Calculated properties

Task: estimate the r²SCAN+D4 result for SrS₃ (space group P4̄2₁m).
Answer: conduction-band effective mass 0.62 m0

Q: What does rev-vdW-DF2 give for an isolated sheet of BiSb₃Te₆ (space group Pm) (thickness 1 layer)?
A: The conduction-band effective mass is 0.09 m0.

Task: estimate the HSE06 result for an isolated sheet of Sn₂O₃ (space group R3̄) (2 ML).
Answer: conduction-band effective mass 0.82 m0

Task: estimate the PBEsol result for PbAt₂ (space group R3̄m).
Answer: conduction-band effective mass 0.20 m0

Q: What does PBEsol give for Y₂ScAg₃S₆ (space group P31m)?
A: The conduction-band effective mass is 0.81 m0.

Q: What does r²SCAN+D3(BJ) give for an isolated sheet of Sn₂PtS₆ (space group C2/m) (thickness 1 layer)?
A: The conduction-band effective mass is 0.75 m0.

Task: estimate the PBEsol result for FrNa₂Li₃P₂ (space group R3̄m).
Answer: conduction-band effective mass 0.15 m0

Q: What does r²SCAN+D3(BJ) give for Bi4SeS2Te3 (space group Pm)?
A: The conduction-band effective mass is 0.19 m0.